Calculated properties

Formula & Symmetry & System & Theory & ΔE$_{ads}$ of undissociated H$_2$ at the r²SCAN level [eV] \\
\hline
Cs$_2$NiC$_2$ & P$\bar{3}$m1 & (10$\bar{1}$0) face & r2SCAN & -0.10 \\
VCoSn$_4$ & P4/nbm & (110) face & r2SCAN & -0.21 \\
Y$_{13}$HfGe$_7$Se$_7$ & C2 & (010) face & r2SCAN & -0.36 \\
orthorhombic lanthanum indium oxide & Pnma & (121) face & r2SCAN & -0.13 \\